{"compound": "MoPd₃ intermetallic", "space_group": "Pmmn", "system": "(100) facet", "method": "r2SCAN meta-GGA", "work function φ [eV]": 4.98}
{"compound": "ordered ScMg₀.₅Zn₁.₅(102) surface", "space_group": "P4/mmm", "method": "r2SCAN meta-GGA", "work function φ [eV]": 3.80}